compound & system & method & remark & theoretical minority-channel Be p gap-level centroid, E − E_VBM [eV] & theoretical bottom of the Be p in-gap level in the minority-spin channel, referenced to the valence band maximum [eV] & theoretical upper edge of the minority-spin Be p in-gap level relative to the VBM [eV] & occupation of the minority-spin Be p level in the band gap [%] & minority-spin Be p gap-level weight on Be [%] \\
\hline
4H-SiC (P63mc) with Be on 1.56% of the C sites (7.6×10²⁰ cm⁻³) & periodic array of neutral dopants, site beside 4 Si (quasi-cubic), at the undoped r2SCAN lattice, site symmetry 3m, no spin-orbit coupling & TASK on r²SCAN geometries & not checked against measurements; another form is close in energy, and other methods may prefer it; the valence band edge is ill-defined & 0.94 & 0.82 & 1.05 & 100 & 27 \\